gas-phase reaction WPhCl5 → WCl5 + Ph
functional: a collision-limit estimate on r2SCAN-D4//PBE0-D3(BJ)
remark: not checked against measurements; spin-orbit coupling is treated only roughly
log10 of the upper-bound first-order rate constant (s⁻¹) in the high-pressure limit at 200 °C: 3.6
log10 of the upper-bound first-order rate constant (s⁻¹) in the high-pressure limit at 300 °C: 6.3
log10 of the upper-bound first-order rate constant (s⁻¹) in the high-pressure limit at 400 °C: 8.2

gas-phase reaction Zr(nPr)(OMe)3 → Zr(OMe)3 + nPr
functional: a collision-limit estimate on r2SCAN-D4//PBE0-D3(BJ)
remark: not checked against measurements
log10 of the upper-bound first-order rate constant (s⁻¹) in the high-pressure limit at 200 °C: -7.8
log10 of the upper-bound first-order rate constant (s⁻¹) in the high-pressure limit at 300 °C: -2.9
log10 of the upper-bound first-order rate constant (s⁻¹) in the high-pressure limit at 400 °C: 0.6

gas-phase reaction HfI4 → HfI3 + I
functional: a collision-limit estimate on CCSD(T)//PBE0-D3(BJ)
remark: not checked against measurements
log10 of the upper-bound first-order rate constant (s⁻¹) in the high-pressure limit at 200 °C: -22.0
log10 of the upper-bound first-order rate constant (s⁻¹) in the high-pressure limit at 300 °C: -15.1
log10 of the upper-bound first-order rate constant (s⁻¹) in the high-pressure limit at 400 °C: -10.2

the gas-phase reaction P(nPr)3 → P(nPr)2 + nPr
functional: a collision-limit estimate on PBE0-D3(BJ)
remark: not checked against measurements
log10 of the upper-bound first-order rate constant (s⁻¹) in the high-pressure limit at 200 °C: -10.8
log10 of the upper-bound first-order rate constant (s⁻¹) in the high-pressure limit at 300 °C: -5.3
log10 of the upper-bound first-order rate constant (s⁻¹) in the high-pressure limit at 400 °C: -1.4